First-principles data

compound	space group	system	method	remark	result
polar orthorhombic (Pca21) HfO2 with Zr on 75% of the cation sites	-	stress-free, one quasi-random Zr24Hf8O64 cell, single domain, axis 1 the long one and 3 along the polarization as counted from fluorite	DFT (r2SCAN)	not checked against measurements	stiffness coefficient C44 89 GPa; stiffness coefficient C55 87 GPa; stiffness coefficient C66 126 GPa
Lu-substituted GaN in the layered hexagonal phase, kept flat, with Lu at 8.33% cation-site occupancy	-	clamped to the wurtzite phase's (0001) plane at +3% biaxial strain, one quasi-random Ga44Lu4N48 cell	DFT (r2SCAN)	not checked against measurements	relative energy with respect to the wurtzite film 378.1 meV per formula unit
Ru at the Σ5 (001) twist boundary in body-centred cubic Mo	-	one solute atom per 0.99 nm²	RPBE	only its sign in r2SCAN was checked against measurements	effect of solute on work of separation, per solute atom, Rice-Wang (positive = cohesion-enhancing, negative = embrittling), without solute rearrangement to other surface sites 0.26 eV
gas-phase reaction Ru(C4H6)(CO)3 → Ru(CO)3 + butadiene	-	C4H6: butadiene	ωB97M(2)//PBE0-D3(BJ)	not checked against measurements	bond-breaking enthalpy at 298 K 303.4 kJ mol⁻¹
OH-terminated amorphous HfO2 (6.7 OH nm⁻²)	-	surface O atom (bonded to H and Hf, and to Mo of the adsorbate; accepting an H bond from O; 1.8 Å below the adsorbate-free surface's top heavy atom) beside the adsorbed product of the step O-H* + MoO2Cl2 → O-MoO2Cl* + HCl, coverage 0.84 per nm²	HSE06 ΔSCF on r2SCAN+rVV10 geometries	its lab check passed, but had no case like this; one small patch, and a learned potential made the glass; the product may have lower forms	O 1s XPS binding energy referred to the vacuum level of the surface before adsorption and calibrated to a single measured peak 536.43 eV; oxygen 1s core-electron binding energy shift (ΔCEBE) from the same level in the substrate 2.08 eV
CH2CHCH2 on the (111) surface of copper	-	-	optB88-vdW//rev-vdW-DF2	the same calculation in rev-vdW-DF2 missed its lab check	reaction energy of formation from gaseous CH4 and gaseous H2 2.89 eV
thermal ALD of Ir on Ir(111) from Ir(CH2CHCHCH2)Cp, then N2O	-	doses: 10 Pa for 2 s then 100 Pa for 10 s, with 5 s purges	a mean-field microkinetic model on RPBE//rev-vdW-DF2 (worse than guessing on published processes)	this model missed its lab check; the model has no sink for the precursor's carbon, so any that stays limits growth; etching; that may be false, as this functional puts deposition too far uphill; etching may be this functional's error	net areal density of Ir atoms added per cycle at 400 °C -0.83 atoms/nm²
B2 AuCd	Pm-3m, no. 221	-	RPBE	not checked against measurements; the lattice has imaginary phonons at 295 K in one or more functionals	SF, summed over both spins 32.0 Å⁻²; average carrier speed at the Fermi level 14.9 ×10⁵ m/s; electronic density of states at the Fermi energy, N(EF) 0.272 states/(eV atom)
methylated amorphous SiO2 (a model of SiOCH), with 2.8 Si-CH3 and 1.4 OH per nm²	-	reaction [CH3O3S]* + Ru(tmm)(CO)3 → [CH3O3S]Ru(tmm)(CO)2* + CO (Ru(tmm)(CO)3 = tricarbonyl(trimethylenemethane)ruthenium) at a full inhibitor layer of methanesulfonic acid (bound by MeSO3H + OH* → CH3SO3* + H2O; 0.7 per nm²), 1.45 nm² cell	optB88-vdW//r2SCAN+rVV10	not checked against measurements; one patch of a glass that a learned potential made; the slab may have a lower form	adsorbed-product state energy with respect to the isolated reactants 0.93 eV; ΔEr for non-interacting reactants going to non-interacting products 1.07 eV
amorphous oxide with a metal composition of In:Ga:Zn = 2:2:1	-	O atom (bonded to 1 In and 2 Ga at 1.80 to 2.17 Å) (the higher in coupling of 2 such), defect-free, quenched sample 3	DFT (r2SCAN)	such values missed their lab check; a learned potential made the glass	¹⁷O quadrupolar coupling constant C_Q 5.04 MHz; η (EFG) 0.63
gaseous B(OH)2⁻	-	singlet, anion of: dihydroxoboron	ωB97X-D3(BJ)	-	r(B-O) (center to ligand) 1.414 angstrom; O–B–O angle 108 °
isolated B⁰–W⁰ atom pair	-	lowest electronic state found	scalar-relativistic r2SCAN	-	energy of the highest occupied orbital at an internuclear distance of 1.6 Å -5.10 eV; energy of the highest occupied orbital at an internuclear distance of 1.8 Å -5.14 eV
vacancy on an O site in an Ru(0001)/a-SiO2/Ru(0001) stack enriched by 1.1 O atoms per square nanometre	-	1.8 Å from the electrode's outer plane at interface 2, at a site bonded to 2 Ru + 1 Si, 10.5×10¹³ per cm²	DFT (r2SCAN)	one site in one model	number of electrons the electrode gains from the defect, from Bader analysis 0.54; smallest silicon–ruthenium distance spanning the vacancy 2.57 angstrom
low-density amorphous InGaZnO4 (5.53 g/cm³)	-	O atom (bonded to 1 In and 3 Zn; 3.94 Å from the defect) at an O vacancy holding one H (charge +1; as H on metal; the missing O was bonded to 1 Ga and 2 Zn; nearest metals Zn at 2.1 Å, Ga at 2.2 Å, Zn at 2.5 Å, Zn at 3.3 Å and Ga at 3.8 Å)	LAK on r2SCAN geometries	such values missed their lab check; a learned potential made the glass; includes a lasting rearrangement of the glass	¹⁷O quadrupolar coupling constant C_Q 1.70 MHz
the aqueous oxidation of the Ge-Ge bond of GeH2(GeH3)-GeH3 (a cluster model of germanium) by H2O2 with HF	-	3 further explicit waters, etchant at 1 mol/L, its parts already together, one-step oxidation	ωB97M-V/SMD//B3LYP-D4	this method missed its lab check	Gibbs free energy of the reactant complex relative to the separated reactants at 25 °C 20.7 kJ mol⁻¹; product-complex free energy at 25 °C, referenced to the free reactants -335.5 kJ mol⁻¹
the aqueous cleavage of the Si-N bond of SiH3-NHSiH3 (a cluster model of hydrogen-rich nitride or polysilazane) by water (helped by H3PO4)	-	3 further explicit waters, etchant at 1 mol/L, associative path	PBE0-D3(BJ)/SMD//B3LYP-D4	this method missed its lab check; in ωB97M-V/SMD it lies below a neighboring minimum, so is no barrier from that side	relative Gibbs energy of TS2 (Si-N cleavage and H transfer, 25 °C, separated reactants = 0) 16.8 kJ mol⁻¹